With PBEsol, we obtain for S incorporated on the O sublattice in 3R delafossite YCuO2 (1/26 substitution) a ΔE_sub of 2.9 eV.
With HSE06, we obtain for InGa2AlSe6 in C2/c a calculated minimum direct energy gap of 1.078 eV.